First-principles data

anti-bixbyite triberyllium diphosphide was studied in r²SCANh, where its calculated energy band gap equals 1.6 eV.